Simulation summary

When gaseous CF2⁻ (doublet, anion of: difluorocarbene) is calculated with ωB97X-D3(BJ), the harmonic wavenumber (mode 1 of 3 in ascending order) is 498 cm-1, the harmonic wavenumber (mode 2 of 3 in ascending order) is 736 cm-1 and the harmonic wavenumber (mode 3 of 3 in ascending order) is 906 cm-1.
When atomic N adsorbed on bare Pt(111) (coverage 0.94 per nm²) is calculated with r2SCAN+rVV10 (remark: this method missed its lab check; the program warned about an electronic state), the adsorption energy (negative if bound) is -4.64 eV and the adsorption energy (against half a free N2 molecule) is 0.16 eV.
We ran transition-state theory on r2SCAN+rVV10 on the reaction Si-N + H2 → Si-H + H-N of one molecule with one Si-N bond in Si3N4 glass (at one 1.79 Å bond picked for a low transition state, with the attacked Si bonded to 4 N, and the leaving N to 3 Si at angles of 108° and 123° to the bond) (remark: not checked against measurements; a learned potential made the glass; other bonds change too; may be several orders of magnitude too high; no tunnelling or back reaction) and found that its log10 of the rate constant in s⁻¹ (once the molecule is beside the bond, 25 °C) is 2.2 and its log10 of the rate per bond in s⁻¹ (in equilibrium with the gas at 1 bar, 25 °C) is -20.6.
We ran optB88-vdW//rev-vdW-DF2 on an adlayer of N(CH3)2 on Si/Ti-terminated C54-TiSi2(131) (axes a < b < c) (1.11 nm² cell) (remark: not checked against measurements; the surface itself rearranges; a forced packing, past saturation) and found that its mean formation energy per adsorbate (7.2 per nm², against CH4(g), NH3(g) and H2(g)) is 2.10 eV.
We ran HSE06 on r2SCAN geometries on an O atom (bonded to 2 In and 2 Ga; 3.98 Å from the defect) at interstitial H (charge +1; as a hydroxyl; nearest metals Ga at 2.3 Å, In at 2.5 Å, In at 2.8 Å, In at 3.1 Å and Zn at 3.2 Å) in amorphous InGaZnO4 (cooled at 3 K/ps) (remark: such values missed their lab check; a learned potential made the glass) and found that its quadrupole coupling C_Q of ¹⁷O is -2.23 MHz.
We ran r2SCAN+rVV10 on Ni substituting for Se in free-standing monolayer 1T-PtSe2 (remark: such values missed their lab check) and found that its transition level above valence band (+1/0) is -0.13 eV, its transition level below conduction band (+1/0) is 1.71 eV, its transition level relative to the vacuum level (+1/0) is -6.08 eV, its transition level above valence band (0/-1) is 1.59 eV, its transition level below conduction band (0/-1) is -0.02 eV and its transition level relative to the vacuum level (0/-1) is -4.36 eV.
When atomic Co adsorbed on Co/Si-terminated CoSi(100) is calculated with optB88-vdW//rev-vdW-DF2 (remark: the same calculation in rev-vdW-DF2 missed its lab check), the formation energy (against Co(s)) is 1.08 eV.
We ran PBE0-D3(BJ)//ωB97X-D3(BJ) on the gas-phase dissociative electron attachment e⁻ + AlCl2(OtBu) → AlCl2 + OtBu⁻ (remark: not checked against measurements) and found that its thermochemical threshold energy at 0 K is 3.01 eV.